Computed values

With r2SCAN, we obtain for MgZnHf2O6 (R3) (-0.5% biaxial strain in the (11-20) plane) a lattice constant a of 5.243 Å, a lattice constant c of 14.16 Å, a density of 7.983 g/cm³, a mean distance to the nearest neighbour of 2.016 Å, a shortest distance from O to its first shell of neighbours of 2.006 Å and a longest distance from O to its first shell of neighbours of 2.372 Å.
Calculations on Al5NP4 (Imm2) (+1.6% uniaxial strain along [010]) with GFN1-xTB (tight binding) yield an energy relative to the unstrained cell of 1.542 meV/atom and a uniaxial stress, positive in tension of 1.576 GPa.
With r2SCAN, we obtain for the La-Mn-Ga compound LaMnGa<sub>2</sub> (P4/mmm, no. 123) (+2.4% (001) biaxial strain, out-of-plane dimension fixed) a density of states within about 0.2 eV of the Fermi level of 0.493 states/eV per atom, a mean Fermi velocity of 4.251 10⁵ m/s, a spin polarisation near the Fermi level of -15.46 % and a largest spin moment on one atom of 3.826 μB.
With MACE-MPA-0 (machine-learned potential), we obtain for PbCuTe2 (P4/mmm) a shear modulus (Hill average) of 15.80 GPa, a Young's modulus (Hill average) of 42.29 GPa, an elastic constant C11 of 65.54 GPa, an elastic constant C12 of 45.09 GPa, an elastic constant C13 of 24.92 GPa and an elastic constant C33 of 71.91 GPa.